perovskite PbTiO3, (001) film at -1% biaxial strain, space group P4mm, pseudocubic axes a ≤ b / PBEsol on r2SCAN+rVV10 geometries (remark: not checked against measurements; functionals give different space groups) / mean Born effective charge of Pb along a: 3.75 e / mean Born effective charge of Pb along b: 3.75 e / mean Born effective charge of Pb along c: 3.48 e / mean Born effective charge of Ti along a: 6.23 e / mean Born effective charge of Ti along b: 6.23 e / mean Born effective charge of Ti along c: 5.56 e